Computed values

## SnO (Cmce), (111) surface, SnO-terminated, with O beneath, from the bulk band edges
HSE06 results
ionization potential (IP): 5.33 eV
measured: SnO (P4/nmm): ionisation energy 4.65 eV (film, p-type, measured in air, photoelectron spectroscopy in air)

## MnRh0.5Ir0.5 (Pm-3m), statistically disordered mixed crystal
r²SCAN results
formation energy from the elements: -0.40 eV/atom

## Hf2TiS6 (C2/m), interstitial Ti, in the growth that favours it most
r²SCAN+rVV10 with HSE06 band edges results
remark: further charges may be stable
energy of formation for net charge +4 with the electron chemical potential at the VBM: -4.84 eV
energy of formation for net charge +3 with the electron chemical potential at the VBM: -3.61 eV
energy of formation for net charge +2 with the electron chemical potential at the VBM: -2.34 eV
energy of formation for net charge +1 with the electron chemical potential at the VBM: -1.05 eV
energy of formation for net charge 0 with the electron chemical potential at the VBM: 0.25 eV

## Na4GeO4 (P-1), H_i, at the chemical potential limit most favorable to the defect
r²SCAN with HSE06 band edges results
defect formation enthalpy with the Fermi energy at midgap: 0.45 eV